Calculated properties

According to r2SCAN+rVV10 with HSE06 band edges, cubic BaS(100) on a rhombohedral BaNiF₆(101̄0) substrate has a valence-band offset (BaS minus BaNiF₆) of 2.63 eV and a conduction-band offset (BaS minus BaNiF₆) of 1.72 eV.
According to r2SCAN+rVV10 with HSE06 band edges, tetragonal AgInS₂(101) contacted by CsCl-type NdZn(110) (remark: this method failed a lab check: a barrier's change between two metals on one substrate; 4f levels left out) has an n-type Schottky barrier height of -0.00414 eV and a p-type Schottky barrier height of 1.46 eV.
According to r2SCAN+rVV10, Pnma Ni2Si(101) on Cmcm DyCl3(010) has a closest atomic contact across the interface of 2.28 Å and an interfacial dipole energy of 0.948 eV.
According to r2SCAN+rVV10, F-43m InP(110) on Fm-3m LuN(100) has an interface separation energy of 0.624 J m-2, a closest atomic contact across the interface of 2.38 Å and an interfacial dipole energy of 1.26 eV.
At the HSE06 with spin–orbit coupling level, Al0.125Ga0.875As0.4375P0.5625/GaAs0.1875P0.8125 on GaAs(001) shows a conduction-band offset (GaAs₀.₁₈₇₅P₀.₈₁₂₅ minus Al₀.₁₂₅Ga₀.₈₇₅As₀.₄₃₇₅P₀.₅₆₂₅) of -0.104 eV, a valence-band offset (Al₀.₁₂₅Ga₀.₈₇₅As₀.₄₃₇₅P₀.₅₆₂₅ minus GaAs₀.₁₈₇₅P₀.₈₁₂₅) of -0.0116 eV, a calculated band gap E_g of Al₀.₁₂₅Ga₀.₈₇₅As₀.₄₃₇₅P₀.₅₆₂₅ of 1.75 eV and a calculated band gap E_g of GaAs₀.₁₈₇₅P₀.₈₁₂₅ of 1.63 eV.
According to r2SCAN+rVV10 with HSE06 band edges, I41/amd GdVO4(100) on P-3m1 Ge2As2Te5(0001) (remark: 4f levels left out) has a valence-band offset (GdVO₄ minus Ge₂As₂Te₅) of -3.73 eV and a conduction-band offset (GdVO₄ minus Ge₂As₂Te₅) of 0.282 eV.
At the r2SCAN+rVV10 with HSE06 band edges level, a Ni(111) coating on lithiophosphate-structured Li₃PO₄(110) shows an n-type Schottky barrier height of 4.94 eV.
According to r2SCAN meta-GGA, Hf₂CN (P4/mmm) has a net magnetic moment μ of 0.00 μ_B/atom.